ZrMg2N2 (#164) was studied in r²SCAN+rVV10, where its G-modulus equals 63 GPa and its tensile modulus equals 161 GPa.
Within r2SCAN, CuTa2N (#194) is found to have a G-modulus of 103 GPa and a tensile modulus of 268 GPa.
Sc2Zr2N3 (C2/m) was studied in r2SCAN, where its G-modulus equals 116 GPa and its tensile modulus equals 285 GPa.
Nb5N6 (#193) was studied in r2SCAN, where its G-modulus equals 165 GPa and its tensile modulus equals 416 GPa.
Hf20SrSe12 (#166) was studied in r2SCAN, where its G-modulus equals 69 GPa and its tensile modulus equals 173 GPa.
Within r²SCAN+U, NiRaP2O7 (#14) is found to have a G-modulus of 36 GPa and a tensile modulus of 90 GPa.
Within r2SCAN, Ta2Sn2O7 (#15) is found to have a G-modulus of 31 GPa and a tensile modulus of 74 GPa.
Tc4GeAs6Te (#6) was studied in LDA, where its G-modulus equals 77 GPa and its tensile modulus equals 198 GPa.
WSnAu2O6 (#5) was studied in r2SCAN, where its G-modulus equals 23 GPa and its tensile modulus equals 61 GPa.
Within r2SCAN, Au2Pt (#164) is found to have a G-modulus of 36 GPa and a tensile modulus of 103 GPa.
MnZrGe (#62) was studied in r2SCAN, where its G-modulus equals 86 GPa and its tensile modulus equals 208 GPa.
In2MgLi4SiTe4Se4 (#111) was studied in r²SCAN+rVV10, where its G-modulus equals 14 GPa and its tensile modulus equals 37 GPa.